DFT results

ZnGa2SiAs4 (I-42m, tetragonal) was studied in DFT-HSE06, where its net magnetization equals 0.0 μ_B/atom.